Computed values

With a mean-field microkinetic model on RPBE//rev-vdW-DF2 (worse than guessing on published processes), we obtain for thermal ALD of Ru on Ru(0001) from Ru(chd)(CO)3, then CH3CH(CH3)OH (doses: 10 Pa for 2 s then 100 Pa for 10 s, with 5 s purges, chd: 1,3-cyclohexadiene) (remark: this model missed its lab check; the model has no sink for the precursor's carbon, so any that stays limits growth; unlimited, CVD-like growth from an endless supply of gas, with solid C favoured; not yet steady) a net per-cycle Ru growth at 400 °C of 840 atoms/nm².